Calculated properties

Task: estimate the r2SCAN result for a (100)-oriented surface of orthorhombic Ca3Au (Pnma) (11.7 Å thin film).
Answer: calculated band gap E_g 0.0 eV

Q: What does r2SCAN+D3(BJ) give for a (010)-oriented surface of wolframite-type ScTaO4 (17.0 Å thin film)?
A: The ionization potential is 7.3 eV.

Q: What does PBEsol give for a (100)-oriented film of TiO2 (thickness ≈ 14 Å, Se substituted for the outermost O)?
A: The calculated band gap E_g is 0.0 eV.

Task: estimate the PBE result for a (11-20)-oriented surface of lithium niobate-type ZnGeO3 (7.6 Å thin film).
Answer: ionization potential 7.2 eV

Task: estimate the LDA result for Ni2Cl3Br (C2/m).
Answer: volume per atom 19 A^3/atom

Task: estimate the PBEsol result for triclinic MgZnGeSiN4 (P1).
Answer: electron band mass 0.28 m_e

Q: What does PBE give for MoW2O9 (Cmmm)?
A: The volume per atom is 15 A^3/atom.

Task: estimate the PBE result for Sr6AlGaN6 (P-6).
Answer: volume per atom 20 A^3/atom

Q: What does HSE06 give for a two-dimensional structure of GeIBr (remark: doubtful: it includes the strain energy of another functional's geometry)?
A: The ΔE_mix vs. isostructural 2D GeI2 and 2D GeBr2 is 4.806 meV atom⁻¹.

Q: What does LDA give for a (010)-oriented surface of monoclinic Al5PAs3Sb (Cm) (6.1 Å thin film)?
A: The CBM depth below vacuum is 5.1 eV.

Q: What does r2SCAN give for a (110)-oriented surface of orthorhombic CoNiCu (Imm2) (10.1 Å thin film) (remark: doubtful: it includes the strain energy of another functional's geometry)?
A: The surface energy σ is 1.8 J/m².

Q: What does PET-OMAD-S (machine-learned potential) give for a (110)-oriented surface of cubic LiIrGa2 (Fm-3m) (8.5 Å thin film)?
A: The surface energy σ is 1.0 J/m².

Measurements on GaP (F-43m) find a band gap of 2.26 eV (approximate).
Q: What does HSE06 give for zinc-blende GaP (F-43m)?
A: The calculated band gap E_g is 2.4 eV.

Task: estimate the PET-OMAD-S (machine-learned potential) result for a (001)-oriented surface of orthorhombic W2MoSi6 (C222) (6.6 Å thin film).
Answer: surface energy σ 2.1 J/m²

Task: estimate the HSE06@PBE result for a (11-20)-oriented surface of trigonal GaAlP2 (P3m1) (11.7 Å thin film).
Answer: ionization potential 6.0 eV

Q: What does PBE+D3(BJ) give for a two-dimensional structure of monoclinic BiSbSe2I2 (P21/m) (2-layer stack)?
A: The ionization potential is 5.7 eV.